| Compound | Symmetry | System | Functional | Remark | Result |
|---|---|---|---|---|---|
| tetragonal CaZnTi₂O₆ | P4₂mc, #105 | - | r2SCANh | - | magnetization M 0.00 μB/atom |
| trigonal Ca₃HfSn₂N₆ | P3̄m1, #164 | - | r2SCAN+rVV10 | - | E_f -1.10 eV atom⁻¹ |
| orthorhombic YAc₂RhO₇ | Cmcm, #63 | - | r2SCAN | the magnetic order is undecided | magnetization M 0.18 μB/atom |
| monoclinic BiSb₃SiTe₃ | C2/m, #12 | - | r2SCAN+rVV10 | - | elastic shear modulus 13 GPa; tensile modulus 34 GPa |
| Bi2SF4 | R-3m | (11-26) surface | r2SCAN+rVV10 | - | surface energy γ 0.65 J/m^2 |
| trigonal CaZrSiF₂ | P3m1, #156 | - | r2SCAN | without LO-TO splitting | top zone-centre optical mode 367 cm⁻¹ |
| tetragonal Zr₁₀Co₉CuSn₂Bi₈ | P4̄, #81 | - | r2SCAN | - | elastic shear modulus 70 GPa; tensile modulus 178 GPa |
| tetragonal Fe₂PdPt | P4/mmm, #123 | (212) surface plane | r2SCAN | - | surface energy γ 2.03 J/m^2 |